First-principles data

crystal  system  functional  remark  height of Si above the clean surface's top atoms [Å]  distance from Si to the nearest Ni [Å]  Bader charge of Si [e]  change in the slab's magnetic moment [μB]
Si_i beneath the ferromagnetic Ni(100) surface  1.8 Si atoms/nm², most stable site 2.15 to 4.3 Å deep  rev-vdW-DF2  metastable, as a structure with a displaced host atom lies over 1 eV lower  -3.89  2.02  1.24  -2.6